Task: estimate the r2SCAN + spin-orbit coupling result for n-type conduction in CaAu2SnS4 (I222).
Answer: highest power factor over relaxation time (300 K) 3.2 ×10¹⁰ W/(m K² s), highest power factor over relaxation time (600 K) 7.8 ×10¹⁰ W/(m K² s) and highest power factor over relaxation time (900 K) 12 ×10¹⁰ W/(m K² s)

Task: estimate the r2SCAN result for CuGaTeS (Cc) (remark: signs depend on the cell's orientation).
Answer: electrons' part of the Pockels coefficient (r23) -3.49 pm/V, electrons' part of the Pockels coefficient (r42) -3.39 pm/V, electrons' part of the Pockels coefficient (r51) 3.16 pm/V, electrons' part of the Pockels coefficient (r13) 3.27 pm/V, electrons' part of the Pockels coefficient (r53) 1.68 pm/V and electrons' part of the Pockels coefficient (r31) 1.68 pm/V

Task: estimate the r2SCAN result for Zn2SnSiAs4 (I-42m).
Answer: nearest neighbours (Si–As) 2.38 Å, nearest neighbours (Zn–As) 2.44 Å and nearest neighbours (Sn–As) 2.64 Å

Q: What does r2SCAN give for holmium niobate (HoNbO4) (C2/c) (for T = 300 K)?
A: The cubic forces at classical thermal displacements percent of harmonic is 14, the four phonon percent of heat carrying phonons scattering is 8 and the tunnelling percent of conductivity is 8.